formula & space group & method & ρ_0λ along c [10⁻¹⁶ Ω m²] \\
\hline
AuCu2Sn & I-4m2 & DFT-LDA & 12.04 \\
ScTa2Ru3 & P4/mmm & DFT (r2SCAN) & 38.69 \\